First-principles data

DFT-r2SCAN run on MnPd5 in P-62m, (10-11) surface, ending in half a plane of Mn over Pd finished: outward relaxation of surface Mn atoms relative to the slab center = -0.25 Å
r2SCAN+rVV10 run on TiS3 in P21/m, (10-1) surface, ending in half a plane of S over Ti, half a plane of S and S finished: outward relaxation of surface S atoms relative to the slab center = -0.04 Å
DFT-r2SCAN run on HfZr2C3 in C2/m, (010) surface, ending in HfZrC2 over Zr2C2 finished: outward relaxation of surface Zr atoms relative to the slab center = -0.12 Å, outward relaxation of surface Hf atoms relative to the slab center = -0.17 Å, outward relaxation of surface C atoms relative to the slab center = -0.08 Å
DFT-r2SCAN run on MgMn2Se3 in Immm, (010) surface, ending in MgMn2Se3 over MgMn2Se3 finished: outward relaxation of surface Mn atoms relative to the slab center = -0.17 Å, outward relaxation of surface Se atoms relative to the slab center = 0.09 Å, outward relaxation of surface Mg atoms relative to the slab center = -0.14 Å
DFT-r2SCAN run on (001)-oriented Ru2O5 surface in C2/c, #15, terminated by O over O and Ru finished: outward relaxation of surface O atoms relative to the slab center = 0.59 Å
DFT-r2SCAN run on (21-31)-oriented V3AsTe3 surface in P6_3/m, #176, terminated by V over Te finished: outward relaxation of surface V atoms relative to the slab center = -1.88 Å
DFT-r2SCAN run on HgWO4 in C2/c, (001) surface, ending in half a plane of Hg over 2 O finished: outward relaxation of surface Hg atoms relative to the slab center = -0.01 Å
DFT-r2SCAN run on (112)-oriented UFeGa5 surface in P4/mmm, #123, terminated by 2 Ga over UFeGa finished: outward relaxation of surface Ga atoms relative to the slab center = 0.03 Å